DFT results

[PBE] ZrMoN2 (space group P-3m1): cell volume per atom = 11.2 Å³/atom
[PBE] ScTaO4 (space group P-4m2) (remark: without LO-TO splitting): highest optical phonon frequency at Γ = 658 cm^-1
[r²SCAN] MnTiO3F2 (space group No. 11): max. atomic spin moment ms = 3.510 μ_B
[PBEsol] barium strontium zirconium oxide (BaSrZr2O6) (space group No. 38), biaxially strained by +1.2% in the (001) plane (remark: doubtful): electron effective mass m* = 0.55 m₀
[PBE+rVV10L] GaInSe2Te (space group No. 160), P = 3 GPa: density of states N(E) averaged over approximately EF ± 0.2 eV = 0.260 states/eV per atom
[PBE] WSSe, isolated sheet, in-plane εxx = εyy = +3.2%: mh* (harmonic average over directions) = 1.615 m₀, strain energy per atom = 27.73 meV atom⁻¹, average in-plane stress (tensile positive) = 4.484 N/m
[r²SCAN] In4Sb3I3 (space group No. 10), -2.25% (001) biaxial strain, out-of-plane dimension fixed: calculated bandgap = 0.00 eV
[PBE] intermetallic Ag6GaBi (space group No. 25), biaxially strained by -1.5% in the (001) plane: calculated bandgap = 0.00 eV